Simulation summary

tetragonal Ru4Mn2SbAs [P4/mmm] / SCAN (remark: doubtful: it includes the strain energy of another functional's geometry) / ΔE_mix vs. Fm-3m MnRu2Sb and Fm-3m MnRu2As 10.46 meV per atom
Mn4Ru8SbAs3 [Pm-3m] / DFT (PBEsol) / ΔE_mix vs. Fm-3m MnRu2Sb and Fm-3m MnRu2As 8.082 meV per atom